First-principles data

K<sub>2</sub>PdSe<sub>2</sub> (Cmc2<sub>1</sub>, No. 36) | DFT-LDA (remark: doubtful) | hole mass (harmonic mean over directions) 2.763 m_e
carbon bisulfide (Pbcn, No. 60) | r²SCAN+D3(BJ) | hole mass (harmonic mean over directions) 1.209 m_e
Na<sub>2</sub>LiCu<sub>3</sub>C<sub>6</sub> (R32, No. 155) | GGA-PBEsol (remark: doubtful) | hole mass (harmonic mean over directions) 1.359 m_e
C16H30Si2 (P-1), at 2 GPa | GGA-PBEsol | hole mass (harmonic mean over directions) 2.667 m_e
4H-ZnS (P63mc), +3.6% shear strain between [0001] and [1-100] | GGA-PBEsol | hole mass (harmonic mean over directions) 0.423 m_e | energy relative to the unstrained cell 2.271 meV/atom | shear stress 1.052 GPa [measured: unstrained ZnS (phase not stated): hole mass = 0.58 m_e (300 K, zincblende and wurtzite not distinguished)]
scandium orthoniobate (P-4m2, No. 115), on the lattice of YNbO4 | MGGAC (remark: doubtful) | hole mass (harmonic mean over directions) 1.796 m_e
YGeNO<sub>2</sub> (I2<sub>1</sub>2<sub>1</sub>2<sub>1</sub>, No. 24) | GGA-PBEsol (remark: doubtful) | hole mass (harmonic mean over directions) 1.509 m_e
Cs2TeAt6 (I4/m), on the lattice of Rb2TeAt6 | GGA-PBEsol | hole mass (harmonic mean over directions) 3.946 m_e